DFT results

1. ordered CdSe₀.₂₅Te₀.₇₅ (Pc), substitutional arsenic impurity at the tellurium site (site 2 of 3), 1/12 substitution: PET-OMat-S (machine-learned potential) energy of substitution 1.15 eV
2. Bi2OS2 (Cmc21), Pb substituting for Bi (3-fold site), 1 in 12: r²SCAN energy of substitution 0.68 eV
3. MoIr3 (P63/mmc), Cr substituting for Ir, 1 in 18: r²SCAN+rVV10 energy of substitution 0.28 eV
4. In2Ga3As4Sb (F222), Mg substituting for In, 1 in 6: HSE energy of substitution -0.12 eV
5. ordered Mg₀.₂₅Zn₀.₇₅S (Cm), substitutional aluminum impurity at the zinc site (site 1 of 3), 1/12 substitution: PET-OMat-S (machine-learned potential) energy of substitution 0.25 eV
6. Cu₄AgLa₂Ge₃ (P4̄m2), substitutional zinc impurity at the germanium site (4-fold site), 1/12 substitution: PET-MAD-S 1.6 (machine-learned potential) energy of substitution 0.64 eV
7. Zr₆CI₁₂ (R3̄), substitutional chlorine impurity at the iodine site (3-fold site), 1/24 substitution: HSE (remark: doubtful: it includes the strain energy of another functional's geometry) energy of substitution -0.92 eV
8. 1T-VS₂, substitutional tin impurity at the vanadium site, 1/9 substitution: HSE06+D3(BJ) (remark: doubtful: it includes the strain energy of another functional's geometry) energy of substitution 2.73 eV
9. monoclinic As₂Te₃, substitutional lutetium impurity at the tellurium site (site 3 of 3), 1/18 substitution: r²SCAN+rVV10 (remark: doubtful: it includes the strain energy of another functional's geometry) energy of substitution -1.74 eV
10. NiRu₂Mo (P4/mmm), substitutional gold impurity at the ruthenium site, 1/16 substitution: r²SCAN+rVV10 energy of substitution 0.82 eV
11. IrGe₄ (P3₁21), substitutional tantalum impurity at the germanium site (site 2 of 3), 1/24 substitution: r²SCAN energy of substitution 0.71 eV
12. MnCu₂GeSe₄ (I4̄2m), substitutional cobalt impurity at the copper site, 1/8 substitution: r²SCAN (remark: doubtful: it includes the strain energy of another functional's geometry) energy of substitution 0.85 eV
13. CaAs₂ (Pnma), substitutional tellurium impurity at the arsenic site (7-fold site), 1/16 substitution: HSE (remark: doubtful: it includes the strain energy of another functional's geometry) energy of substitution 0.53 eV
14. Cu2HgSnS4 (I-42m), Ag substituting for Hg, 1 in 4: HSE (remark: doubtful: it includes the strain energy of another functional's geometry) energy of substitution 0.68 eV
15. Ca3Gd4O9 (R3), Sr substituting for Ca (site 3 of 3), 1 in 6: r²SCAN (remark: doubtful: it includes the strain energy of another functional's geometry) energy of substitution 0.19 eV
16. Sn₂Mn₃Se₂ (R3̄m), substitutional arsenic impurity at the tin site (12-fold site), 1/8 substitution: MACE-MPA-0 (machine-learned potential) energy of substitution 0.28 eV